At the DFT (LDA) level, BeO4S (space group #82) (-2% biaxial strain in the (001) plane) shows a strain energy of 1.907 meV per atom and an average of the two in-plane principal stresses (tension taken as positive) of -0.906 GPa. At the DFT-PBEsol level, antifluorite Li2Se (+2% biaxial strain in the (111) plane) shows a strain energy of 3.077 meV per atom and an average of the two in-plane principal stresses (tension taken as positive) of 1.506 GPa. According to DFT-r2SCAN, AuGeLa (space group #186) (+0.8% uniaxial strain along [0001]) has a strain energy of 0.393 meV per atom and a stress along the uniaxial loading direction (positive for tension) of 0.436 GPa. According to PET-MAD-S 1.6+D3(BJ) (machine-learned potential), magnesite (CMgO3) (+0.5% biaxial strain in the (0001) plane) has a strain energy of 0.414 meV per atom and an average of the two in-plane principal stresses (tension taken as positive) of 1.450 GPa. At the PET-OMAD-S (machine-learned potential) level, Ca2N (space group #166) (-1.5% biaxial strain in the (0001) plane) shows a strain energy of 4.944 meV per atom and an average of the two in-plane principal stresses (tension taken as positive) of -2.161 GPa. According to PET-MAD-S 1.6 (machine-learned potential), As2CaMg2 (space group #164) (+1.5% biaxial strain in the (0001) plane, other dimensions held) has a strain energy of 4.356 meV per atom and an average of the two in-plane principal stresses (tension taken as positive) of 1.932 GPa. According to DFT-PBE, rock-salt BaSe (space group Fm-3m) (+1.5% biaxial strain in the (001) plane, other dimensions held) has a strain energy of 4.387 meV per atom and an average of the two in-plane principal stresses (tension taken as positive) of 1.278 GPa. At the MACE-MPA-0 (machine-learned potential) level, half-Heusler GeHfPt (-1% biaxial strain in the (110) plane) shows a strain energy of 3.176 meV per atom and an average of the two in-plane principal stresses (tension taken as positive) of -2.659 GPa. According to GFN1-xTB (tight binding), tetragonal PtS (-3% biaxial strain in the (001) plane) (remark: doubtful: it relaxed to a cell whose proportions differ from the given one's by over 8%) has a strain energy of 9.081 meV per atom and an average of the two in-plane principal stresses (tension taken as positive) of -2.379 GPa. According to PET-OMat-S (machine-learned potential), Pb2S2SeSn (space group #139) (+1.5% biaxial strain in the (001) plane) has a strain energy of 4.663 meV per atom and an average of the two in-plane principal stresses (tension taken as positive) of 1.758 GPa. At the EAM (force field) level, face-centered cubic Ag (-1.5% biaxial strain in the (001) plane) shows a strain energy of 2.471 meV per atom and an average of the two in-plane principal stresses (tension taken as positive) of -1.620 GPa. According to DFT-PBEsol, rocksalt MgO (+2.4% biaxial strain in the (001) plane) has a strain energy of 9.918 meV per atom and an average of the two in-plane principal stresses (tension taken as positive) of 6.721 GPa. At the DFT-PBEsol level, alpha-GeTe (+2.4% biaxial strain in the (0001) plane, other dimensions held) shows a strain energy of 11.19 meV per atom and an average of the two in-plane principal stresses (tension taken as positive) of 2.675 GPa. According to PBE+D3(BJ), zincblende SZn (space group #216) (-2.4% uniaxial strain along [111], other dimensions held) has a strain energy of 4.249 meV per atom and a stress along the uniaxial loading direction (positive for tension) of -3.008 GPa. At the r²SCAN+rVV10 level, wurtzite CSi (+1% biaxial strain in the (10-10) plane, other dimensions held) shows a strain energy of 3.632 meV per atom and an average of the two in-plane principal stresses (tension taken as positive) of 5.837 GPa. At the Stillinger-Weber (force field) level, CdS2Zn (space group #115) (+2.4% biaxial strain in the (001) plane, other dimensions held) shows a strain energy of 13.29 meV per atom and an average of the two in-plane principal stresses (tension taken as positive) of 3.802 GPa.